DFT results

crystal, space group, case, theory, remark, result
TaNbC2, P-6m2, "(11-20) surface, 7.6 Å film", PBE, -, electronic DOS in a window of about ±0.2 eV centered on the Fermi energy 0.398 states/eV per atom
CoNi2Si6, Immm, -, r2SCAN, -, electronic DOS in a window of about ±0.2 eV centered on the Fermi energy 0.121 states/eV per atom
Sc2Pt3Si2, -, "thin film exposing the (010) face, about 13 Å thick, with Hf for the outermost Sc", LDA, -, electronic DOS in a window of about ±0.2 eV centered on the Fermi energy 0.399 states/eV per atom
FeSi-type PtAl, -, "(110) surface, 6.9 Å film", PBEsol, -, electronic DOS in a window of about ±0.2 eV centered on the Fermi energy 0.460 states/eV per atom
orthorhombic BaSi, Cmcm, "(100) surface, 4.9 Å film", PBEsol, -, electronic DOS in a window of about ±0.2 eV centered on the Fermi energy 0.996 states/eV per atom
3R-NbSe2, -, "freestanding sheet, 2 layers", LDA, -, electronic DOS in a window of about ±0.2 eV centered on the Fermi energy 0.893 states/eV per atom
orthorhombic ZrTiN2, Pmmn, "(100) surface, 6.2 Å film", PBE, -, electronic DOS in a window of about ±0.2 eV centered on the Fermi energy 0.482 states/eV per atom
B2 IrAl, Pm-3m, "(110) surface, 4.2 Å film", PBEsol, -, electronic DOS in a window of about ±0.2 eV centered on the Fermi energy 0.754 states/eV per atom
fcc In, -, -, LDA, -, electronic DOS in a window of about ±0.2 eV centered on the Fermi energy 0.423 states/eV per atom; average Fermi velocity 15.10 10⁵ m/s
monoclinic B2NAs, C2/m, -, PBE, -, electronic DOS in a window of about ±0.2 eV centered on the Fermi energy 0.142 states/eV per atom
orthorhombic Mo2C, -, "(010) surface, 6.1 Å film", BLYP, -, electronic DOS in a window of about ±0.2 eV centered on the Fermi energy 0.809 states/eV per atom
tetragonal IrRu2NiGe2, P-4m2, "(001) surface, 18.7 Å film", PBEsol, -, electronic DOS in a window of about ±0.2 eV centered on the Fermi energy 1.440 states/eV per atom
orthorhombic TiCoSi, Pnma, "(001) surface, 10.2 Å film", r2SCAN, -, electronic DOS in a window of about ±0.2 eV centered on the Fermi energy 0.958 states/eV per atom
orthorhombic BaPb, Cmcm, -, PBE, -, electronic DOS in a window of about ±0.2 eV centered on the Fermi energy 0.422 states/eV per atom
CuAu-type NiPt, -, "(110) surface, 7.7 Å film", PBE, -, electronic DOS in a window of about ±0.2 eV centered on the Fermi energy 1.628 states/eV per atom; spin polarization near EF -53.93 %; largest atomic spin magnetic moment 0.798 μ_B
tetragonal MgCuAs, P4/nmm, "(001) surface, 6.3 Å film", RPBE, doubtful, electronic DOS in a window of about ±0.2 eV centered on the Fermi energy 0.059 states/eV per atom
monoclinic HfTiS2Se2, Pm, "freestanding sheet, 2 layers", LDA, doubtful, electronic DOS in a window of about ±0.2 eV centered on the Fermi energy 0.108 states/eV per atom
CsCl-type CoSi, Pm-3m, "(110) surface, 9.7 Å film", vdW-DF, -, electronic DOS in a window of about ±0.2 eV centered on the Fermi energy 0.646 states/eV per atom; spin polarization near EF -1.99 %; largest atomic spin magnetic moment 0.502 μ_B
Zr2AlN, P63/mmc, "(10-10) surface, 14.1 Å film", r2SCAN, -, electronic DOS in a window of about ±0.2 eV centered on the Fermi energy 0.587 states/eV per atom
Au, -, "thin film exposing the (001) face, about 10 Å thick, with Fe for the outermost Au", PBE, -, electronic DOS in a window of about ±0.2 eV centered on the Fermi energy 1.147 states/eV per atom; spin polarization near EF -72.68 %; largest atomic spin magnetic moment 3.010 μ_B
CoNi3, P63/mmc, "(0001) surface, 8.0 Å film", PBEsol, -, electronic DOS in a window of about ±0.2 eV centered on the Fermi energy 1.413 states/eV per atom; spin polarization near EF -76.89 %; largest atomic spin magnetic moment 1.814 μ_B
hexagonal VBC, P-6m2, -, LDA, -, electronic DOS in a window of about ±0.2 eV centered on the Fermi energy 0.640 states/eV per atom; average Fermi velocity 4.421 10⁵ m/s
LiAlSi, P4/nmm, "(001) surface, 6.6 Å film", PBEsol, -, electronic DOS in a window of about ±0.2 eV centered on the Fermi energy 0.156 states/eV per atom
rhombohedral InGaAsSb, R3m, -, PBE, -, electronic DOS in a window of about ±0.2 eV centered on the Fermi energy 0.087 states/eV per atom
orthorhombic LaYTe6, Amm2, "freestanding sheet, 2 layers", PBE+D3(BJ), -, electronic DOS in a window of about ±0.2 eV centered on the Fermi energy 0.234 states/eV per atom
Hf3Zr2, C2/m, "(001) surface, 14.5 Å film", LDA, -, electronic DOS in a window of about ±0.2 eV centered on the Fermi energy 1.341 states/eV per atom
monoclinic Hf2S2SeTe, Pm, "freestanding sheet, 2 layers", LDA, -, electronic DOS in a window of about ±0.2 eV centered on the Fermi energy 0.116 states/eV per atom
monoclinic PtNiGeSi, P21/m, "(010) surface, 7.1 Å film", LDA, -, electronic DOS in a window of about ±0.2 eV centered on the Fermi energy 0.537 states/eV per atom
MgAgN, Pnma, "(010) surface, 7.1 Å film", RPBE, doubtful, electronic DOS in a window of about ±0.2 eV centered on the Fermi energy 0.197 states/eV per atom
orthorhombic TiSi, Cmmm, "(010) surface, 6.2 Å film", PBE, -, electronic DOS in a window of about ±0.2 eV centered on the Fermi energy 0.726 states/eV per atom
monoclinic HfZrH4, C2/m, "(010) surface, 7.0 Å film", PBEsol, -, electronic DOS in a window of about ±0.2 eV centered on the Fermi energy 0.333 states/eV per atom
tetragonal WGeSi, I4mm, -, PBE, -, electronic DOS in a window of about ±0.2 eV centered on the Fermi energy 0.175 states/eV per atom; average Fermi velocity 4.776 10⁵ m/s